wurtzite ZnS with Mg on 25% of the cation sites, stress-free, one quasi-random Zn36Mg12S48 cell, uniform polarization reversal through the layered hexagonal structure by LDA -> switched charge density along c divided by two (P_s) 63.5 μC cm⁻²